First-principles data

HfZrO4 [Pc, monoclinic], O-O pair (O_{i}–O_{i}), polar orthorhombic phase, Hf and Zr in alternate (001) planes, charge +1, spin 1/2, about C1 symmetry, nucleus: Zr with 7 O at 2.04 to 2.25 Å, 2.18 Å from the atom with the most spin
functional: r2SCAN on HSE06 geometries
remark: this charge is never the stable one
quadrupole interaction constant eQV_zz/h for zirconium-91: -30.0 MHz
net spin within the atom's Voronoi cell: -0.003 electrons

monoclinic ZrO2 [P21/c], vacancy of Zr, charge -1, spin 1/2, about C1 symmetry, nucleus: Zr with 7 O at 2.04 to 2.39 Å, 3.34 Å from the atom with the most spin
functional: DD-PBE0 on HSE06 geometries
remark: the state is in doubt
quadrupole interaction constant eQV_zz/h for zirconium-91: -43.4 MHz
net spin within the atom's Voronoi cell: -0.001 electrons